{"formula": "rhombohedral CrNbCSi", "sg": "R3m, no. 160", "xc": "LAK", "net moment [μB per atom]": 0.51}
{"formula": "Fe2RuZn", "sg": "Fm-3m", "xc": "LDA", "net moment [μB per atom]": 1.36}
{"formula": "orthorhombic LiCu2F5", "sg": "Cmcm, no. 63", "xc": "HSE06", "net moment [μB per atom]": 0.25}
{"formula": "hexagonal MnSe", "sg": "P6_3/mmc, no. 194", "case": "biaxially strained by +3.6% in the (11-20) plane", "xc": "RPBE", "remark": "not the ground state", "net moment [μB per atom]": 2.08}